Simulation summary

formula; case; theory; remark; result
Si(100)-(2×1), with one H on each dimer atom; etch step (*Si)2(*SiH)SiH + H2(g) → (*Si)(*SiH)SiH2 + *SiH (H2 breaking the Si-Si back bond), 1.18 nm² cell; HSE06-D3(BJ)//r2SCAN+rVV10; not checked against measurements; "binding energy of the reactant on the surface before reaction (negative if bound) -0.08 eV; energy of reaction, separated reactants to product 0.55 eV"
α-cristobalite SiO2(101) with 4.9 Q3 silanols (single Si-OH) per nm²; reaction O-H* + Hf(OMe)4 → O-Hf(OMe)3* + MeOH (first ligand exchange), 1.63 nm² surface cell; ωB97M-V//r2SCAN+rVV10; not checked against measurements; "pre-reaction adsorption energy, negative when bound -1.37 eV; E(separated products) − E(separated reactants) -1.18 eV; reaction energy excluding product desorption (separated reactants to adsorbed products) -2.04 eV; energy required to desorb the gaseous product 0.87 eV"
H-passivated Ge(110); "reaction SnH4(g) + H* → SnH3* + H2(g) (exchange with a surface group; the two bonds swap partners) at a surface Ge atom, 1.36 nm² surface cell"; r2SCAN+rVV10; not checked against measurements; "pre-reaction adsorption energy, negative when bound -0.18 eV; energy of the separated products relative to the separated reactants, at the best site found -0.61 eV"
otherwise hydrogen-terminated Si(110) surface; reaction AsH3(g) → AsH2* + H* (dissociative adsorption) at two bonded surface atoms (bare Ge and bare Ge), 1.25 nm² surface cell; rev-vdW-DF2//r2SCAN+rVV10; not checked against measurements; "pre-reaction adsorption energy, negative when bound -0.54 eV; product energy referenced to the separated reactants -1.58 eV"